a free-standing (101) slab of polar orthorhombic (Pca21) Hf0.5Zr0.5O2 with 12 cation layers (polar c axis, layer-by-layer Hf/Zr ordering, no adsorbates) was studied in r²SCAN+rVV10 (remark: this method missed its lab check; it may have no barrier to the lower form; only metastable), where its (d_7,8 − d_bulk)/d_bulk for cation planes numbered from the +P face equals 1.3 %, its (d_8,9 − d_bulk)/d_bulk for cation planes numbered from the +P face equals 0.4 %, its (d_9,10 − d_bulk)/d_bulk for cation planes numbered from the +P face equals 3.1 %, its (d_10,11 − d_bulk)/d_bulk for cation planes numbered from the +P face equals 6.5 % and its (d_11,12 − d_bulk)/d_bulk for cation planes numbered from the +P face equals -11.8 %.